At the LDA + Kubo-Greenwood on PBEsol geometries level, vacancies created by randomly removing Si atoms in trivanadium silicide in No. 223 (mean over directions with stationary atoms, defect-to-lattice-site ratio 6.2:100, or 25% of the silicon positions) (remark: not checked against measurements; may be somewhat high, as the method gives the perfect crystal a resistivity too; many defects may have changed form on relaxing) shows a residual resistivity ρ$_{0}$ of 96.6 μΩ·cm and a concentration-normalised residual resistivity of the defects of 15 μΩ cm per % of sites.
According to DLPNO-CCSD(T)/CBS//B3LYP-D4 plus ωB97M-V/SMD solvation with no outer waters and a literature proton hydration energy, the ionization of [As(OH)$_{3}$] in water to its conjugate base [AsO(OH)$_{2}$]⁻ and H⁺ (remark: the same calculation in ωB97M-V/SMD missed its lab check; the method's mean absolute error on like measurements is 4.4 log units) has an acid dissociation exponent at 25 °C of 14.9.
According to DFT (r2SCAN), interstitial H in sinoite (disilicon dinitride oxide) (total magnetization (μB): 1 for q = 0, 0 for q = -1) (remark: one charge is never the lowest (negative U); one vibration describes it poorly; such barriers missed their lab check, and real ones can be far lower) has a classical barrier to electron trapping by the defect in charge state 0, from configuration-coordinate curves of 0.28 eV, an activation barrier for capture of an electron at charge 0, Marcus model of 0.07 eV and a Marcus barrier for hole capture in charge state -1 of 0.02 eV.
At the RPBE on rescaled r2SCAN geometries level, an additional Cl atom in a-Ti$_{35}$Si$_{22}$N$_{43}$ (in one cell, at the highest saddle of the easiest endless path, with nearby atoms Si 2.52, Ti 2.54, N 2.60, Si 2.61, Ti 2.61, Ti 2.62, N 2.64, N 2.81, N 2.87, Ti 3.02 Å away, without zero-point energy) (remark: not checked against measurements; the glass itself settled at a site, which makes this unsure; a most stable site has a host atom moved to another place, and a lower one may have been missed; the chain of hops may not join up in DFT; for H in metallic glasses such barriers are mostly above the measured ones; a learned potential made the glass) shows an E$_{a}$,diff of 2.64 eV.